Computed values

| Crystal | Symmetry | Method | Remark | Magnetic moment [μB per atom] |
|---|---|---|---|---|
| rhombohedral C2MnNb | R-3m | DFT-r2SCAN | the magnetic order is undecided | 0.56 |